formula  symmetry  theory  remark  result
ZrNSe  P21/m  r²SCAN+rVV10  -  mass density 5.05 g/cm^3; energy relative to the most stable decomposition products 218 meV atom⁻¹; cohesive energy of the solid 5.91 eV per atom
tetragonal ZrFe₂Si₂  I4/mmm  r²SCAN  -  net magnetic moment μ 0.00 μB per atom
monoclinic BeMnCrO₄  P2₁/c  r²SCAN+U  -  compression modulus 197 GPa
tetragonal CsCrAs  P4/nmm  r²SCAN  -  net magnetic moment μ 0.00 μB per atom
monoclinic LaCu₂O₄  C2/c  HSE  the magnetic order is undecided  net magnetic moment μ 0.00 μB per atom
FeHfNS2  I4/mmm  r²SCAN+rVV10  -  maximum atomic magnetic moment μ_max 2.52 μ_B; μ_0M_s 0.00 T; magnitude of the spin polarization at the Fermi level 0.00 %; lowest energy among non-FM spin configurations, referenced to FM -13 meV per magnetic atom
SrIn2ZrN4  P3121  r²SCAN  -  formation energy from the elements -0.72 eV per atom
tetragonal Sc₄B  I4/mmm  r²SCAN  -  maximum atomic magnetic moment μ_max 0.11 μ_B; μ_0M_s 0.10 T; magnitude of the spin polarization at the Fermi level 68 %; lowest energy among non-FM spin configurations, referenced to FM 7 meV per magnetic atom